Simulation summary

We ran MACE-MPA-0 (machine-learned potential) on bismuth on the germanium site (Bi_Ge) (next to 1 Ge and 4 Rh) in Rh3IrY2Ge4 (space group C222) (1/12 substitution) and found that its substitution energy is 1.81 eV.

When the (10-11) face of Ni2PtCo2 (space group R-3m) (8.9 Å thick film) is calculated with PBEsol, the density of states within about 0.2 eV of the Fermi energy is 1.299 states/eV per atom, the DOS spin polarization near E_F is -71.90 % and the largest local magnetic moment (spin contribution) is 1.971 Bohr magnetons.

When a neutral sulfur interstitial (S_i) in VWS2Se2 (space group Pm) (simulation box of 24 atoms) is calculated with rVV10, the density of states within about 0.4 eV of the Fermi energy is 0.399 states/eV per atom, the DOS spin polarization near E_F is -4.32 %, the total spin magnetic moment of the cell is 1.299 Bohr magnetons and the largest local magnetic moment (spin contribution) is 0.312 Bohr magnetons.

When ZnRu4Ti3 (space group R-3m) is calculated with r2SCAN, the cell volume per atom is 14.1 A^3/atom.